| crystal | case | theory | remark | total energy difference with respect to the wurtzite phase [meV per formula unit] |
|---|---|---|---|---|
| Mg-Si co-doped h-BN-like Al0.67Sc0.33N (4.17% Mg, 4.17% Si of cation sites), constrained to be planar | stress-free, one quasi-random Al28Sc16Si2Mg2N48 cell | DFT (r2SCAN) | not checked against measurements | 84.7 |
| cation-deficient rocksalt ZnO with 2.08% Si and 2.08% compensating vacancies on the cation sublattice | stress-free, one quasi-random Zn46SiO48 cell | HSE06 on r2SCAN+rVV10 geometries | the same calculation in r2SCAN+rVV10 missed its lab check | 231.3 |
| Be-Sn co-doped h-BN-like GaN (12.5% Be, 12.5% Sn of cation sites), constrained to be planar | stress-free, one quasi-random Ga36Be6Sn6N48 cell | DFT (r2SCAN) | not checked against measurements | 413.1 |
| zinc blende AlN with Y on 25% of the cation sites | stress-free, one quasi-random Al36Y12N48 cell | DFT (LDA) | not checked against measurements | -50.3 |